Compound & Space group & Theory & Hill shear modulus [GPa] & Polycrystalline Young's modulus (Hill) [GPa] & C11 [GPa] & C12 [GPa] & C13 [GPa] & C33 [GPa] \\
\hline
Ga7AlBi8 & P-4m2, tetragonal & PET-OMat-S (machine-learned potential) & 18.84 & 48.10 & 65.32 & 15.33 & 27.26 & 52.52 \\